Calculated properties

An In atom (bonded to 5 O at 2.00 to 2.32 Å) in amorphous 3:2:1 indium-gallium-zinc oxide (defect-free, quenched sample 5) was studied in r²SCAN with semicore states (remark: such values missed their lab check, which had only other elements; a learned potential made the glass), where its indium-115 quadrupolar coupling C_Q equals -317 MHz.
An Ag_Ga center in β-Ga2O3 (C2/m) (charge -1, spin 1/2, on the Ga site with 6 O at a mean 2.00 Å, about C1 symmetry, nucleus: O with 2 Ga at 1.80 Å and 1 Ag at 2.08 Å, 2.08 Å from the atom with the most spin) was studied in PBEsol on HSE06 geometries, where its ¹⁷O isotropic hyperfine coupling constant equals -75.6 MHz, its anisotropic ¹⁷O hyperfine coupling constant b (A∥ = a + 2b) equals -15.8 MHz, its ¹⁷O quadrupole coupling constant equals 7.14 MHz and its Voronoi spin population of the atom equals 0.103 electrons.
The etch step HCl(g) → Cl (on 2 La) + H (on 1 O), with the surface's La-O formed (HCl splitting its H-Cl bond, starting over La and O) on clean hexagonal La2O3(0001) (1.20 nm² cell) was studied in HSE06-D3(BJ)//r²SCAN+rVV10, where its calculated band gap of the thin slab before the reaction step, including surface states equals 5.38 eV, its HOMO level of the slab before the etch step (E_vac = 0) equals -6.45 eV, its slab LUMO energy vs. vacuum before the reaction step equals -1.07 eV and its calculated E_gap (thin slab, incl. surface states, products adsorbed) equals 5.21 eV.
Within TASK, nitrogen vacancy near the Si2N2O/Si(001) interface (0.2 Å into the Si from interface 1, at a site bonded to 3 Si) (remark: one site in one model; the same calculation in HSE06 missed its lab check) is found to have a trap energy E_T − E_V for the 0/-1 transition, referenced to the Si valence band of 0.51 eV.